## B20 PtAl (P213), Nb substituting for Pt, 1 in 16
AM05 results
remark: doubtful: it includes the strain energy of another functional's geometry
energy of substitution: 3.06 eV